{"compound": "Fe3 Rh1 Sc2", "space_group": "R-3m", "method": "DFT (r2SCAN)", "atomic volume [Å³ per atom]": 15}
{"compound": "Li2 Mn1 O6 Te1", "space_group": "Pnn2", "method": "DFT (PBE)", "atomic volume [Å³ per atom]": 10}
{"compound": "C2 K6 O8", "space_group": "P1", "method": "DFT (r2SCAN)", "atomic volume [Å³ per atom]": 17}
{"compound": "Mn5Au3Ga", "space_group": "C2", "method": "DFT (r2SCAN)", "atomic volume [Å³ per atom]": 16}
{"compound": "Cs2 Ge2 O5", "space_group": "I213", "method": "r²SCAN+U", "atomic volume [Å³ per atom]": 21}
{"compound": "Br5 Fe3 O2", "space_group": "Imm2", "method": "r²SCAN+U+rVV10", "atomic volume [Å³ per atom]": 26}
{"compound": "Cs2 Mg5 Pb3", "space_group": "P4/nmm", "method": "DFT (r2SCAN)", "atomic volume [Å³ per atom]": 34}
{"compound": "lutetium oxide fluoride", "space_group": "P4/nmm", "method": "vdW-DF-cx", "atomic volume [Å³ per atom]": 11}